| formula | case | functional | remark | C_Q(¹⁷O) [MHz] |
|---|---|---|---|---|
| a-InGaZnO4 obtained at a quenching rate of 270 K ps⁻¹ | O atom (bonded to 1 In, 1 Ga and 2 Zn at 1.93 to 2.19 Å), quenched sample no. 1, free of defects | HSE06 on r²SCAN geometries | such values missed their lab check; a learned potential made the glass | 1.37 |